First-principles data

Si (silicon), tin-selenium pair (SnSi–SeSi), net magnetization 0 μB (q = +2), 1 μB (q = +1) | DFT-r2SCAN (remark: this method missed its lab check) | (2+/+) charge transition level above the VBM: 0.28 eV | (2+/+) charge transition level below the CBM: 0.49 eV
ferroelectric orthorhombic hafnia, interstitial oxygen (O(i)), overall spin moment 0 μB when the defect charge is +2, 1 μB when it is +1, metastable arrangement when it is +2 | DFT-r2SCAN (remark: one charge is never the lowest (negative U); one charge would lose its carrier to a band; the host itself traps this carrier about as well; this method missed its lab check) | (2+/+) charge transition level above the VBM: -0.56 eV | (2+/+) charge transition level below the CBM: 5.50 eV
ordered In0.25Al0.75As (P-43m, no. 215), magnesium interstitial (Mg(i)), ordered phase of the alloy | DFT-HSE06 (remark: a lower state may be missing; the guest may have taken a host atom's site; this method missed its lab check) | (2+/0) charge transition level above the VBM: 1.65 eV | (2+/0) charge transition level below the CBM: 0.50 eV
C (carbon) (Fd-3m, no. 227), boron–vacancy pair (VC–BC), net magnetization 2 μB (q = -1), 1 μB (q = -2) | DFT-r2SCAN (remark: the pair isn't bound at some charges; this method missed its lab check) | (-/2-) charge transition level above the VBM: 3.77 eV | (-/2-) charge transition level below the CBM: 0.59 eV
cubic yttria (Ia-3, no. 206), vanadium substituting for yttrium, 6-fold O-coordinated Y site, mean distance 2.28 Å, total magnetic moment 2 μB for q = 0 and 3 μB for q = -1 | DFT-r2SCAN (remark: this method missed its lab check) | (0/-) charge transition level above the VBM: 3.45 eV | (0/-) charge transition level below the CBM: 1.22 eV
rhombohedral yttrium oxyfluoride, nickel substituting for yttrium (NiY) | DFT-HSE06 (remark: less sure for a partly filled d or f shell; the host's gap may be too narrow; this method missed its lab check) | (0/-) charge transition level above the VBM: 2.01 eV | (0/-) charge transition level below the CBM: 4.63 eV | (-/2-) charge transition level above the VBM: 4.69 eV | (-/2-) charge transition level below the CBM: 1.95 eV
added iridium atom in amorphous SiOₓ at x = 1.75, averaged over the lowest-energy site in each cell | HSE06 on r2SCAN geometries (remark: not checked against measurements; the glass is a bond-switching model) | (+/0) charge transition level above the VBM: 2.69 eV | (0/-) charge transition level above the VBM: 2.81 eV
ordered Mg0.5Zn0.5Se (P-4m2, no. 115), arsenic interstitial (As(i)), ordered phase of the alloy | DFT-HSE06 (remark: a lower state may be missing; the host's gap may be too narrow; this method missed its lab check) | (+/0) charge transition level above the VBM: 1.65 eV | (+/0) charge transition level below the CBM: 1.29 eV | (0/-) charge transition level above the VBM: 1.99 eV | (0/-) charge transition level below the CBM: 0.95 eV